Simulation summary

## hexagonal Si (silicon) [P6_3/mmc], substitutional lead atom occupying the silicon site at the (0001) stacking fault of type I3 (T2), net charge 0, measured from its energy on the bulk site
r2SCAN (VASP) results
remark: not checked against measurements
site energy ΔE in a hexagonal (ABA) stacking environment, 1.2 Å from the central plane of the planar defect: 0.006 eV
relative energy of the site with local cubic stacking at a distance of 2.0 Å from the middle of the fault: 0.069 eV
relative energy of the site with local cubic stacking at a distance of 4.3 Å from the middle of the fault: 0.070 eV
site energy ΔE in a hexagonal (ABA) stacking environment, 5.1 Å from the central plane of the planar defect: 0.016 eV
site energy ΔE in a hexagonal (ABA) stacking environment, 13.8 Å from the central plane of the planar defect: -0.001 eV

## cubic GaAs (gallium arsenide) [F-43m], B_Ga at the (111) intrinsic stacking fault, net charge 0, measured from its energy on the bulk site
PBEsol on rescaled r2SCAN geometries (VASP) results
remark: not checked against measurements
E_seg (hexagonal stacking, 0.4 Å from the fault midplane toward the cation face): 0.031 eV
segregation energy E_seg (negative if favourable) in locally hexagonal stacking, 2.9 Å from the fault centre on the anion-face side: 0.051 eV
E_site at d = 3.7 Å from the fault center (cation-face side, cubic layer): -0.011 eV

## Al [Fm-3m], Ag on Al's site at the coherent twin boundary on (111), relative to its site in the bulk
PBEsol on rescaled r2SCAN geometries (VASP) results
remark: not checked against measurements
site energy ΔE in a hexagonal (ABA) stacking environment, 0.0 Å from the central plane of the planar defect: 0.000 eV
relative energy of the site with local cubic stacking at a distance of 2.3 Å from the middle of the fault: 0.035 eV
relative energy of the site with local cubic stacking at a distance of 4.6 Å from the middle of the fault: -0.013 eV

## cubic SiC (silicon carbide) [F-43m], Ge_C at the (111) intrinsic stacking fault, net charge 0, measured from its energy on the bulk site
HSE06 on r2SCAN geometries (VASP) results
remark: not checked against measurements
segregation energy E_seg (negative if favourable) in locally hexagonal stacking, 0.3 Å from the fault centre on the anion-face side: -0.025 eV
E_seg (hexagonal stacking, 2.2 Å from the fault midplane toward the cation face): -0.015 eV